DFT results

[r2SCAN+rVV10] Hf2S10TiV2 (space group #164), Bi dopant on a vanadium site (Bi(V)), 1 in 6: lattice constant a = 3.524 Å, lattice constant c = 28.64 Å, mean distance from the doped site to its 6 nearest neighbours = 2.741 Å, change in volume per atom = 3.591 %
[GGA-PBEsol] Co2FeNb3Ti6 (space group #65): energy of mixing from Ti2NbCo and Ti2NbFe in the P4/mmm structure = 3.887 meV/atom, Poisson's ratio (Hill average) = 0.364, longitudinal speed of sound in a polycrystal = 5.721 km/s, transverse speed of sound in a polycrystal = 2.642 km/s, elastic Debye temperature = 361.1 K
[GGA-PBEsol] Mn3Sb, (111) film, about 9 Å thick, with Rh for the outermost Mn: work function = 4.52 eV
[LDA] Ge2NiYZn(100) (space group #119), 8.0 Å film (remark: doubtful: it includes the strain energy of another functional's geometry): surface energy = 1.53 J/m2
[TASK] W2Se3Te (space group P2/m): mean electron effective mass = 0.53 m_e
[GGA-PBEsol] Hf4NiSi (space group P4/mcc), Cu substituting for Ni, 1 in 4: substitution energy = 0.76 eV
[GGA-PBEsol] bcc chromium(311), 4.7 Å film (remark: doubtful): density of states within about 0.2 eV of the Fermi level = 1.163 states/eV per atom, spin polarisation near the Fermi level = -1.43 %, largest spin moment on one atom = 1.962 μB
[HISS+SOC] Ca3N6W2(101) (space group #139), 3.8 Å film (remark: doubtful: this k-mesh is coarse for a metal): ionization energy = 5.51 eV
[r²SCAN] GaMn2Ta (space group #123), Li dopant on a Ga site (Li(Ga)), 1 in 8: density of states within about 0.4 eV of the Fermi level = 0.643 states/eV per atom, spin polarisation near the Fermi level = -4.09 %, net spin moment of the cell = 26.71 μB, largest spin moment on one atom = 2.359 μB
[r²SCAN] SSe5Sn5(100) (space group #12), 6.1 Å film: mean distance to the nearest neighbour = 2.727 Å, distance between the film's outermost nuclei = 3.822 Å, shortest distance between two atoms = 2.672 Å
[HISS+SOC] Cd2Pb4S3Se3 (space group #12): calculated band gap = 0.93 eV
[HSE03] NbPd2(010) (space group #71), 9.8 Å film: density of states within about 0.2 eV of the Fermi level = 0.650 states/eV per atom